First-principles data

According to r²SCAN+U, Ba₈Cr₇F₄₀Lu (space group No. 1) has a D_calc of 5.02 g/cm3 and a decomposition energy ΔE_d (compound minus competing phases) of 14 meV per atom.
According to DFT-r2SCAN, a (101)-oriented FeNi₄ surface (space group No. 87) has a γ_surf of 2.59 J/m².
According to DFT-HSE06, In₇IrSe₂₀ (space group No. 1) has a computed minimum direct band gap of 1.71 eV.
At the r²SCAN+rVV10 level, the (21-31) surface of TiTa3O6 (space group R-3) shows a γ_surf of 1.44 J/m².